Compound	Case	Functional	Remark	Result
SiH<sub>2</sub>I<sub>2</sub> on CoSi(100) with mixed Co/Si termination and an iPr-dad precoverage of 0.6 per nm²	1.56 nm² cell, iPr-dad: 1,4-diisopropyl-1,4-diazabutadiene	RPBE//rev-vdW-DF2	the same calculation in rev-vdW-DF2 missed its lab check on clean surfaces; an adsorbed state may be short-lived; it may split as it lands	chemisorption or physisorption energy (negative if bound) -1.12 eV
gas-phase dissociative ionization e⁻ + Si(OMe)3(dmp) → Si(OMe)3 + dmp⁺ (rearranged) + 2 e⁻	dmp: 3-dimethylaminopropyl	r2SCAN-D4//ωB97X-D3(BJ)	not checked against measurements	E<sub>th</sub> (thermochemical, 0 K) 8.79 eV